{"compound": "V_O–S complex near the a-Al2O3/β-Ga2O3(-201) interface", "system": "distance from interface 1 into the amorphous Al2O3: 1.1 Å", "method": "r²SCAN", "remark": "one site in one model; one charge is only metastable; the glass itself may hold the carrier; the passivant doesn't stay bonded at the defect; includes a wider rearrangement of the stack; the same calculation in HSE06 missed its lab check", "(+5/+4) charge transition level above the VBM of β-Ga2O3 [eV]": 0.22}
{"compound": "an O vacancy near the interface of amorphous SiO2 on β-Ga2O3(-201)", "system": "1.0 Å into the β-Ga2O3 from interface 1, at a site bonded to 3 Ga", "method": "r²SCAN", "remark": "one site in one model; the same calculation in HSE06 missed its lab check", "(+2/0) charge transition level above the VBM of β-Ga2O3 [eV]": 1.54}